H3Ge–OH bond insertion by AlH | OrbMol (a learned potential, on PBE0 structures) | binding energy Eb of the complex: 49.79 kJ mol⁻¹ | barrier to insertion: -11.51 kJ mol⁻¹ | ΔE_rxn: -237.78 kJ mol⁻¹
Si0.5Ge0.5 contacted by amorphous Ti0.50(Si,Ge)0.50 with indium substituted for germanium at site 15 of the film (adjacent to 6 Ti, 1 Ge and 1 Si, wide sample 3) | PET-MAD (a learned potential, unrelaxed) | segregation energy relative to the bulk: 0.761 eV
Si⁰→Si¹⁺→O hop of carbon at the (111)-oriented Si/SiO2 interface (structural model A, entry no. 76, Si–Si = 2.44 Å, Si–O–Si = 151°) with -6.0% applied strain | PET-MAD (a learned potential) | reaction energy ΔE for the diffusion step: 2.68 eV | migration barrier: 2.86 eV
Σ27(552) Mo GB with C_i in cavity 1 | PET-MAD (a learned potential) | E_seg per defect: -1.46 eV | grain boundary energy: 1.33 J m⁻² | volume expansion per unit boundary area: 0.270 Å
H3Si–I bond insertion by SiF2 | CCSD(T) at the basis limit | binding energy Eb of the complex: 11.84 kJ mol⁻¹ | barrier to insertion: 59.06 kJ mol⁻¹ | ΔE_rxn: -133.46 kJ mol⁻¹
O2 on O-covered Cr(110) (θO = 3/4 ML) | PET-MAD (a learned potential) | O2 dissociation barrier height: 0.00 eV | O2 dissociative adsorption energy E_ads: -7.67 eV
O-covered Nb(110) prepared by dosing 30 L of O2 at 400 K | kinetic Monte Carlo on BEEF-vdW (Quantum ESPRESSO) | oxygen coverage: 0.98 ML
Pt hopping along Si⁰-Si¹⁺-S(for O) at a Si(111)/SiO2 interface, model E (entry 21: Si-Si 2.38 Å, Si-O-Si 127°) at -1.5% strain | PET-MAD (a learned potential) | formation energy (reference: atom in c-Si): -0.185 eV | migration barrier: 3.28 eV
O2 on bare Cu_ML/Ru(0001) (ε = -4%) | PET-MAD (a learned potential) | O2 dissociation barrier height: 0.00 eV | O2 dissociative adsorption energy E_ads: -4.90 eV
oxygen adsorbed on a single atomic layer of aluminum on cadmium (0001) | the mean of r²SCAN and BEEF-vdW | energy of adsorption of oxygen at 1/4 ML surface coverage: -4.34 eV | wavenumber of the perpendicular mode of adsorbed O at 1/4 ML: 335 cm-1 | energy change ΔE for reversing the order of the top two layers beneath an oxygen adlayer: 1.5 eV/atom
O-covered Ir(111) prepared by dosing 10 L of O2 at 450 K | PET-MAD (a learned potential) | chemisorption energy of the last oxygen atoms added: -2.13 eV | average O adsorption energy: -2.46 eV
amorphous Ti0.50(Si,Ge)0.50 contact to Si0.5Ge0.5 with Ge replaced by S in the film (site 10 of wide sample 3, neighbors: 6 Ti, 1 Ge) | a tunnelling model on r²SCAN (VASP, relaxed) | common logarithm of the specific contact resistance ρc in Ω·cm²: -8.94
Al jump along the O-Si⁴⁺-O unit at site 3, with Si-O-Si bond angles of 123° and 134°, in model B of the SiO2/Si(001) interface | PET-MAD (a learned potential) | formation energy (reference: atom in c-Si): 1.03 eV | reaction energy ΔE for the diffusion step: -1.14 eV
Σ5 (310) boundary in tungsten containing a substitutional silicon impurity at the expanded site | LDA (CP2K, on a learned potential's structure) | resistance-area product: 2.069 fΩ m²
Ge hopping along Si³⁺-O-Ge(for Si⁴⁺) at a Si(110)/SiO2 interface, model C (across 3: Si-O-Si 130°) at -6.0% strain | PET-MAD (a learned potential) | formation energy (reference: atom in c-Si): 4.74 eV | reaction energy ΔE for the diffusion step: -2.07 eV
boron atom migrating along Si(III)-Si(III)-O at the interface of (001)-oriented silicon with SiO2 (model B, entry no. 2, Si-Si distance of 2.26 Å and Si-O-Si angle of 125 degrees) | HSE | formation energy (reference: atom in c-Si): 4.13 eV | reaction energy ΔE for the diffusion step: -2.57 eV | migration barrier: 0.291 eV
oxygen adsorbed on Au(111) strained by +2% | the mean of r²SCAN and BEEF-vdW | energy of adsorption of oxygen at 1/4 ML surface coverage: -0.222 eV | work function change at 1/4 ML: 0.65 eV | energy change ΔE for reversing the order of the top two layers beneath an oxygen adlayer: 0.00 eV/atom
O-covered Ru(0001) prepared by dosing 30 L of O2 at 200 K | the mean of r²SCAN and BEEF-vdW | chemisorption energy of the last oxygen atoms added: -1.43 eV | average O adsorption energy: -2.30 eV
O* on the Rh(111)-supported Ru monolayer with +8.5% applied strain | the mean of r²SCAN and BEEF-vdW | energy of adsorption of oxygen at 1/4 ML surface coverage: -3.46 eV | wavenumber of the perpendicular mode of adsorbed O at 1/4 ML: 386 cm-1 | energy change ΔE for reversing the order of the top two layers beneath an oxygen adlayer: 0.041 eV/atom
Si(111)/SiO2 interfacial Be hop (strain -1.5%, path Si⁰-Si³⁺-O, model E, entry no. 1, r(Si-Si) = 2.33 Å, θ(Si-O-Si) = 114°) | PET-MAD (a learned potential) | formation energy (reference: atom in c-Si): -0.383 eV | migration barrier: 1.43 eV
oxygen adsorbed on Ag(111) strained by -4% | BEEF-vdW (VASP) | energy of adsorption of oxygen at 1/4 ML surface coverage: -0.0474 eV | oxygen adsorption energy for the coverage step from 1/4 to 1/2 ML: 0.87 eV | O adsorption energy (θ = 1/2 → 1 ML): 1.72 eV | work function change at 1/4 ML: 1.39 eV | wavenumber of the perpendicular mode of adsorbed O at 1/4 ML: 383 cm-1
tungsten (110) surface with adsorbed O atoms | HSE06 (our DFT code) | energy of adsorption of oxygen at 1/4 ML surface coverage: -4.23 eV | oxygen adsorption energy for the coverage step from 1/4 to 1/2 ML: -4.13 eV | O adsorption energy (θ = 1/2 → 1 ML): -3.60 eV | work function change at 1/4 ML: -0.04 eV
H3Si–SiH3 bond insertion by B(OH) | CCSD(T) (Psi4, jul-cc-pV(D+d)Z) | ΔE_rxn: -165.80 kJ mol⁻¹ | ΔEST of the inserting species: 287.11 kJ mol⁻¹
a (11-24) grain boundary in Ru with S in hole 1 | PET-MAD (a learned potential) | E_seg per defect: -1.82 eV | grain boundary energy: 0.793 J m⁻² | volume expansion per unit boundary area: 0.565 Å
S for Si in the film (site 5, with 8 Ti and 1 Si as neighbours) at a contact of amorphous Ti0.50Si0.50 on Si, sample 3 | HSE06 with spin–orbit coupling | segregation energy relative to the bulk: -3.28 eV | ΔSBH for electrons: 0.198 eV
tantalum (110) surface with adsorbed O atoms | r²SCAN (VASP, free layers: 2, k points: 12, layers: 6, spin orbit: False) | energy of adsorption of oxygen at 1/4 ML surface coverage: -5.29 eV | work function change at 1/4 ML: -0.37 eV
interstitial carbon occupying a film void with no near neighbours (site 1) in model 4 of the amorphous Ti0.33Si0.67-on-silicon contact | r²SCAN (VASP, relaxed) | segregation energy relative to the bulk: 0.868 eV | ΔSBH for electrons: -0.0968 eV | ΔV on dopant incorporation: -4.26 Å^3
sample 10 of silicon contacted by amorphous Ti0.50Si0.50 with the Si atom at site 1 of plane 1 (adjacent to 1 Ti and 4 Si) replaced by B | a tunnelling model on HSE06 with spin–orbit coupling | common logarithm of the specific contact resistance ρc in Ω·cm²: -8.38
Se for Si in plane 1 (site 3, with 6 Ti and 2 Si as neighbours) at a contact of amorphous Ti0.50Si0.50 on Si, sample 11 | r²SCAN (VASP, relaxed) | segregation energy relative to the bulk: -2.17 eV | ΔSBH for electrons: -0.029 eV | ΔV on dopant incorporation: 3.11 Å^3
N hopping along Si³⁺-CH2(for O)-Si³⁺ at a rough Si(001)/SiO2 interface (across 21: Si-O-Si 146°) at +5.0% strain | HSE | formation energy (reference: atom in c-Si): -0.173 eV | migration barrier: 0.935 eV
O2/Os(0001) system at 3/4 ML O precoverage and -1% applied strain | the mean of r²SCAN and BEEF-vdW | O2 dissociation barrier height: 0.70 eV | O2 dissociative adsorption energy E_ads: -2.16 eV | work function prior to adsorption of O2: 6.20 eV
Σ3(111) grain boundary of molybdenum with solute O in interstice 1 | PET-MAD (a learned potential, grain ang: 20, relaxed ang: 14) | E_seg per defect: -2.36 eV | grain boundary energy: -0.404 J m⁻² | volume expansion per unit boundary area: 0.376 Å